Simulation summary

When MoN6Nb5 in P-6m2 ((0001) biaxial strain, ε = +1.6%) is calculated with DFT-PBEsol, the cell length a is 2.972 Å, the c is 16.94 Å, the density is 8.259 g/cm³, the avg. NN distance rNN is 2.217 Å, the min. N–1NN distance is 2.194 Å and the longest N–neighbour distance in the first coordination sphere is 2.232 Å.
When a sheet of MoSnS2Se2 is calculated with DFT-r2SCAN, the DOS near EF (about ±0.2 eV) is 0.475 states/eV per atom.
When L12-ordered Au3Cu is calculated with EAM (force field) (remark: without LO-TO splitting), the maximum zone-center phonon frequency (no LO-TO splitting) is 155 cm^-1.
When AgCu3Ni2Sn2 in Amm2 (at 8 GPa) is calculated with DFT-PBE, the DOS near EF (about ±0.2 eV) is 0.425 states/eV per atom.
We ran DFT-PBE on Co7Pd3 in P3m1 and found that its heat of formation is 0.08 eV atom⁻¹.
When Co2Fe5MnNi2 in P4/mmm (uniaxial strain ε = -1% along [100]) is calculated with DFT-PBEsol, the average volume per atom is 10.9 Å³/atom.
We ran PBE+D3(BJ) on Br2I2InLi in P2/m and found that its average volume per atom is 30.8 Å³/atom.
When TiSi (titanium monosilicide) in Cmmm is calculated with PW91, the DOS near EF (about ±0.2 eV) is 0.596 states/eV per atom and the average band velocity magnitude at EF is 4.278 10⁵ m/s.
We ran r²SCAN+rVV10 on PtS4Sn in P-3m1 and found that its computed energy band gap is 1.07 eV.
When Co3Pd in P-3m1 is calculated with PET-OMat-S (machine-learned potential), the frequency of the lowest Γ-point optical mode (negative values denote imaginary frequencies) is 24.73 cm^-1.
We ran RPBE on Co2CuIn in P3m1 (fixed Co2CuAl cell) and found that its DOS near EF (about ±0.2 eV) is 0.739 states/eV per atom and its largest single-site spin moment (m_max) is 1.685 μ_B.
When HfO8PbSi2 in Imm2 is calculated with TASK, the directional harmonic mean hole mass ⟨1/mh*⟩⁻¹ is 1.634 m0.
When MoN2Nb in R-3m is calculated with DFT-PBE, the density is 8.581 g/cm³, the avg. NN distance rNN is 2.189 Å, the cell length a is 3.124 Å, the c is 14.89 Å and the mean bond length between the Mo site and its 6 nearest neighbours is 2.189 Å.
We ran SCAN on GaAsP2S6 in P21 (remark: doubtful: it includes the strain energy of another functional's geometry) and found that its heat of formation is -0.25 eV atom⁻¹.
We ran DFT-PBEsol on ordered Mg0.75Zn0.25O in R-3m ((10-10)-plane biaxial strain: -2.25%, cell clamped out of plane) and found that its avg. NN distance rNN is 2.068 Å, its min. Zn–1NN distance is 2.097 Å and its longest Zn–neighbour distance in the first coordination sphere is 2.124 Å.
We ran Stillinger-Weber (force field) on S2SeTe3Zn6 in P31m (remark: without LO-TO splitting) and found that its maximum zone-center phonon frequency (no LO-TO splitting) is 412 cm^-1.
We ran DFT-PBE on Bi2Fe2Rb in I4/mmm (in the ferromagnetic phase) (remark: doubtful: it includes the strain energy of another functional's geometry) and found that its heat of formation is 0.13 eV atom⁻¹.
We ran RPBE+SOC on Y2C3 in I-43d and found that its DOS near EF (about ±0.4 eV) is 0.359 states/eV per atom.
When LuO6ScY2 in P3m1 is calculated with SevenNet-0 (machine-learned potential) (remark: without LO-TO splitting), the maximum zone-center phonon frequency (no LO-TO splitting) is 574 cm^-1.
When InGaAs2N4 in P3m1 is calculated with PET-OMAD-S (machine-learned potential), the c44 is 34.20 GPa and the Poisson's ratio from the Hill-averaged bulk and shear moduli is 0.441.
We ran DFT-PBEsol on Ba3HfO9Pb2 in P4/mmm (remark: doubtful) and found that its DOS near EF (about ±0.4 eV) is 0.053 states/eV per atom.
When MoReTe4 in P-6m2 is calculated with rSCAN, the DOS near EF (about ±0.2 eV) is 0.310 states/eV per atom, the spin polarisation in the vicinity of the Fermi level is 80.49 % and the largest single-site spin moment (m_max) is 0.912 μ_B.
We ran PET-OMat-S (machine-learned potential) on NbPO5 (niobyl phosphate) in P4/nmm and found that its frequency of the lowest Γ-point optical mode (negative values denote imaginary frequencies) is -27.63 cm^-1.
We ran SevenNet-l3i5 (machine-learned potential) on CHfN2Ti2 in P3m1 and found that its c44 is 157.9 GPa.